Computed values

Q: What does r2SCAN+rVV10 shifted to the HSE06 gap give for ErRbTe3Zn (Cmcm, #63)?
A: The n (E ∥ a, λ = 589 nm) is 2.94, the RI at 589 nm (along b) is 2.64 and the RI at 589 nm (along c) is 2.88.